At the MACE-MPA-0 (machine-learned potential) level, the neutral Ca vacancy (next to 4 Ca and 12 Pd) in Ca3MgPd8 (P1, triclinic) (36-atom host supercell, chemical potentials taken from the elemental phases) shows a defect formation enthalpy ΔHf of 2.55 eV.
According to MACE-MPA-0 (machine-learned potential), a neutral B self-interstitial in Sr2H3B5O11 (C2, monoclinic) (42-atom host supercell, chemical potentials taken from the elemental phases) has a defect formation enthalpy ΔHf of -0.02 eV.